non-crystalline In–Ga–Zn oxide with [In]:[Ga]:[Zn] = 1:3:2, Zn atom (neighbours O at 1.93, 1.94, 1.97 and 2.03 Å; nearest metal Ga at 2.83 Å; 3.93 Å from the defect) at interstitial H (charge +1; as a hydroxyl; nearest metals Ga at 2.4 Å, In at 2.5 Å, In at 2.5 Å, Zn at 2.7 Å and Ga at 2.9 Å) by r2SCAN ΔSCF (remark: not checked against measurements; a learned potential made the glass; without the cell's charged background, about 0.2 eV higher per unit of positive charge) → zinc 2p core-level binding energy minus its mean value in the film without defects 0.04 eV
non-crystalline Al₂O₃ layer over a non-crystalline InGaZn₄O₇ underlayer, Zn atom (bonded to 3 O at 2.03 to 2.10 Å and 1 C at 2.05 Å; bonded to the added C; 1.1 Å into the amorphous InGaZn4O7 from the interface) at C on O's site with added H (charge -1; 1.6 Å into the amorphous InGaZn4O7 from the interface) in a stack by PBEsol ΔSCF on HSE06 geometries (remark: atoms' shifts narrowly missed their lab check; one small model of the interface) → Zn 2p core-electron binding energy shift (ΔCEBE), zeroed at the interior average of the amorphous InGaZn₄O₇ film without the defect -0.43 eV, initial-state contribution to the Zn 2p core-level shift relative to the mean line position inside defect-free amorphous InGaZn₄O₇ -0.25 eV, final-state shift ΔEFS(Zn 2p) vs. the mean line inside a-InGaZn₄O₇ without the defect -0.18 eV
amorphous InGaZnO₄ with a low mass density of 4.75 g cm⁻³, Zn atom (neighbours O at 1.94, 1.94 and 2.03 Å; H at 1.62 Å; nearest metal Ga at 2.84 Å; 1.62 Å from the defect) at an O vacancy holding one H (charge -1; as H on metal; the missing O was bonded to 3 In; nearest metals In at 1.7 Å, In at 1.7 Å, In at 2.2 Å, Zn at 3.1 Å and Zn at 3.3 Å) by HSE06 ΔSCF on r2SCAN geometries (remark: not checked against measurements; a learned potential made the glass; it may ionize in a larger cell; metals trap two of the electrons, and in HSE06 such forms are almost never as stable as charge +1; without the cell's charged background, about 0.2 eV higher per unit of positive charge) → zinc 2p core-level binding energy minus its mean value in the film without defects -0.05 eV
non-crystalline In–Ga–Zn oxide with [In]:[Ga]:[Zn] = 1:3:6, Zn atom (neighbours O at 1.98, 2.03, 2.13 and 2.39 Å; H at 1.69 Å; nearest metal Zn at 2.84 Å; 1.69 Å from the defect) at interstitial H (charge -1; as H on metal; nearest metals Zn at 1.7 Å, Zn at 1.9 Å, Zn at 2.0 Å, Zn at 3.1 Å and Zn at 3.4 Å) by HSE06 ΔSCF on r2SCAN geometries (remark: not checked against measurements; a learned potential made the glass; usually not the lowest form at this charge; includes a lasting rearrangement of the glass; without the cell's charged background, about 0.2 eV higher per unit of positive charge) → zinc 2p core-level binding energy minus its mean value in the film without defects 0.38 eV
In-Zn-O in the amorphous phase (In:Zn at. ratio 2:1), Zn atom (neighbours O at 1.92, 1.93 and 1.94 Å; nearest metal In at 2.83 Å; 2.1 Å from the defect) at an O vacancy (charge +2; the missing O was bonded to 2 In and 2 Zn; nearest metals Zn at 2.1 Å, In at 2.4 Å, Zn at 2.5 Å, In at 2.7 Å and In at 3.2 Å) by HSE06 ΔSCF on r2SCAN geometries (remark: not checked against measurements; a learned potential made the glass; without the cell's charged background, about 0.2 eV higher per unit of positive charge) → zinc 2p core-level binding energy minus its mean value in the film without defects 0.74 eV
non-crystalline In–Ga–Zn oxide with [In]:[Ga]:[Zn] = 2:1:3, Zn atom (with a share of the trapped electrons; neighbours O at 1.95 and 2.04 Å; H at 1.74 Å; nearest metal In at 2.57 Å; 1.15 Å from the defect) at an O vacancy holding one H (charge -1; as H on metal; the missing O was bonded to 1 In and 2 Zn; nearest metals Zn at 1.2 Å, In at 1.8 Å, Zn at 2.0 Å, Zn at 3.2 Å and Zn at 3.3 Å) by LAK ΔSCF on r2SCAN geometries (remark: not checked against measurements; a learned potential made the glass; it may ionize in a larger cell; metals trap two of the electrons, and in HSE06 such forms are almost never as stable as charge +1; without the cell's charged background, about 0.2 eV higher per unit of positive charge) → zinc 2p core-level binding energy minus its mean value in the film without defects 0.06 eV
In-Zn-O in the amorphous phase (In:Zn at. ratio 1:2), Zn atom (neighbours O at 1.92, 2.01, 2.14 and 2.25 Å; H at 1.69 Å; nearest metal Zn at 2.80 Å; 1.69 Å from the defect) at an O vacancy holding one H (charge +1; as H on metal; the missing O was bonded to 1 In and 3 Zn; nearest metals Zn at 1.7 Å, Zn at 2.0 Å, Zn at 2.3 Å, In at 2.8 Å and In at 3.1 Å) by HSE06 ΔSCF on r2SCAN geometries (remark: not checked against measurements; a learned potential made the glass; includes a lasting rearrangement of the glass; without the cell's charged background, about 0.2 eV higher per unit of positive charge) → zinc 2p core-level binding energy minus its mean value in the film without defects 0.11 eV
Ga-Zn-O in the amorphous phase (Ga:Zn at. ratio 1:1), Zn atom (with a share of the trapped electrons; neighbours O at 2.00, 2.03 and 2.03 Å; nearest metal Ga at 2.36 Å; 2.88 Å from the defect) at interstitial H (charge -1; as a hydroxyl; nearest metals Ga at 2.5 Å, Ga at 2.6 Å, Zn at 2.6 Å, Zn at 2.9 Å and Zn at 3.4 Å) by r2SCAN ΔSCF (remark: not checked against measurements; a learned potential made the glass; metals trap two of the electrons; includes a lasting rearrangement of the glass; without the cell's charged background, about 0.2 eV higher per unit of positive charge) → zinc 2p core-level binding energy minus its mean value in the film without defects -0.29 eV
amorphous In-Ga-Zn oxide (In:Ga:Zn = 5:1:6), Zn atom (neighbours O at 1.94, 2.00 and 2.01 Å; H at 1.73 Å; nearest metal Zn at 2.99 Å; 1.73 Å from the defect) at an O vacancy holding two H (charge 0; as two H on metals; the missing O was bonded to 4 Zn; nearest metals Zn at 1.9 Å, Zn at 1.9 Å, Zn at 1.9 Å, Zn at 2.2 Å and Ga at 3.5 Å) by LAK ΔSCF on r2SCAN geometries (remark: not checked against measurements; a learned potential made the glass) → zinc 2p core-level binding energy minus its mean value in the film without defects 0.26 eV
non-crystalline In–Ga–Zn oxide with [In]:[Ga]:[Zn] = 4:1:1, Zn atom (neighbours O at 1.91, 2.02, 2.16 and 2.16 Å; H at 1.73 Å; nearest metal In at 2.98 Å; 1.73 Å from the defect) at an O vacancy with one H 3.6 Å away (charge -1; as H on metal; the missing O was bonded to 2 In, 1 Ga and 1 Zn; the metals nearest to the vacant site are Zn at 1.8 Å, In at 1.8 Å, Zn at 2.5 Å, In at 2.7 Å and In at 3.5 Å) by r2SCAN ΔSCF (remark: not checked against measurements; a learned potential made the glass; it may ionize in a larger cell; metals trap two of the electrons, and in HSE06 such forms are almost never as stable as charge +1; without the cell's charged background, about 0.2 eV higher per unit of positive charge) → zinc 2p core-level binding energy minus its mean value in the film without defects 0.01 eV
non-crystalline In–Ga–Zn oxide with [In]:[Ga]:[Zn] = 3:1:2, Zn atom (neighbours O at 1.96, 1.98 and 2.00 Å; H at 1.64 Å; nearest metal Zn at 3.05 Å; 1.64 Å from the defect) at interstitial H (charge -1; as H on metal; nearest metals Zn at 1.6 Å, Zn at 1.8 Å, Zn at 3.0 Å, Zn at 3.6 Å and Ga at 3.7 Å) by r2SCAN ΔSCF (remark: not checked against measurements; a learned potential made the glass; usually not the lowest form at this charge; includes a lasting rearrangement of the glass; without the cell's charged background, about 0.2 eV higher per unit of positive charge) → zinc 2p core-level binding energy minus its mean value in the film without defects 0.06 eV
non-crystalline In–Ga–Zn oxide with [In]:[Ga]:[Zn] = 3:1:1, Zn atom (neighbours O at 1.96, 1.99, 2.04 and 2.43 Å; H at 1.60 Å; nearest metal Ga at 2.91 Å; 1.6 Å from the defect) at an O vacancy holding one H (charge -1; as H on metal; the missing O was bonded to 2 In and 2 Zn; nearest metals Zn at 1.7 Å, Zn at 1.9 Å, In at 2.4 Å, Zn at 2.5 Å and Ga at 3.2 Å) by r2SCAN ΔSCF (remark: not checked against measurements; a learned potential made the glass; it may ionize in a larger cell; metals trap two of the electrons, and in HSE06 such forms are almost never as stable as charge +1; includes a lasting rearrangement of the glass; without the cell's charged background, about 0.2 eV higher per unit of positive charge) → zinc 2p core-level binding energy minus its mean value in the film without defects -0.01 eV
Ga-Zn-O in the amorphous phase (Ga:Zn at. ratio 1:5), Zn atom (neighbours O at 1.86, 2.07 and 2.14 Å; H at 1.61 Å; nearest metal Ga at 2.77 Å; 1.61 Å from the defect) at interstitial H (charge -1; as H on metal; nearest metals Zn at 1.6 Å, Zn at 1.8 Å, Zn at 3.1 Å, Zn at 3.2 Å and Ga at 3.3 Å) by LAK ΔSCF on r2SCAN geometries (remark: not checked against measurements; a learned potential made the glass; usually not the lowest form at this charge; without the cell's charged background, about 0.2 eV higher per unit of positive charge) → zinc 2p core-level binding energy minus its mean value in the film without defects -0.10 eV
amorphous In-Zn oxide (In:Zn = 1:3), Zn atom (neighbours O at 1.96, 2.07 and 2.09 Å; H at 1.67 Å; nearest metal Zn at 2.84 Å; 1.67 Å from the defect) at an O vacancy holding one H (charge -1; as H on metal; the missing O was bonded to 3 In and 1 Zn; nearest metals In at 1.6 Å, In at 2.0 Å, Zn at 2.3 Å, In at 2.7 Å and In at 3.6 Å) by HSE06 ΔSCF on r2SCAN geometries (remark: not checked against measurements; a learned potential made the glass; it may ionize in a larger cell; metals trap two of the electrons, and in HSE06 such forms are almost never as stable as charge +1; without the cell's charged background, about 0.2 eV higher per unit of positive charge) → zinc 2p core-level binding energy minus its mean value in the film without defects -0.05 eV
zinc-blende ZnSe in F-43m, vacancy of Se next to interstitial H, charge +1, atom: Zn with 1 H at 1.78 Å and 3 Se at 2.45 to 2.55 Å, 1.8 Å from the defect by PBEsol ΔSCF on r2SCAN geometries (remark: such values missed their lab check, which had only other elements) → Zn 2p core-electron binding energy shift (ΔCEBE) relative to the pristine lattice 0.45 eV
non-crystalline In–Ga–Zn oxide with [In]:[Ga]:[Zn] = 1:2:1, Zn atom (with a share of the trapped electrons; neighbours O at 1.94, 2.09 and 2.33 Å; nearest metal Ga at 2.49 Å; 1.63 Å from the defect) at an O vacancy (charge 0; the missing O was bonded to 2 Ga and 1 Zn; nearest metals Zn at 1.6 Å, Ga at 1.7 Å, Ga at 2.3 Å, Ga at 2.8 Å and Zn at 3.7 Å) by LAK ΔSCF on r2SCAN geometries (remark: not checked against measurements; a learned potential made the glass) → zinc 2p core-level binding energy minus its mean value in the film without defects -0.16 eV